When a shorted capacitor of tetragonal (P4mm) BaTiO3 (001) between SrO-ended SrRuO3(001) electrodes (21 cation planes thick, ending in TiO2, cubic perovskite SrRuO3 strained to fit the film, abrupt single-domain model) is calculated with r²SCAN+rVV10 (remark: not checked against measurements), the normalized out-of-plane polarization P/P_bulk in the middle of the film is 73 %. We ran r²SCAN+rVV10 on a metal-ferroelectric-metal stack of (001)-oriented P4mm PbTiO₃ and Pt(001) electrodes at zero bias (17 cation planes thick, ending in TiO2, fcc Pt strained to fit the film, abrupt single-domain model, with Hf in place of all the outermost cations at its top interface, polarized away from the top interface) (remark: not checked against measurements) and found that its normalized out-of-plane polarization P/P_bulk in the middle of the film is 100 %. We ran r²SCAN+rVV10 on a shorted capacitor of polar (Pca21) Hf0.5Zr0.5O2 (001) between W(110) electrodes (8 cation planes thick, ordered alloy, bcc W strained to fit the film, abrupt single-domain model, polarization counted from cubic fluorite, with La in place of all the outermost cations and 1/2 O removed for each outermost cation at its top interface, polarized away from the top interface) (remark: not checked against measurements) and found that its normalized out-of-plane polarization P/P_bulk in the middle of the film is 97 %.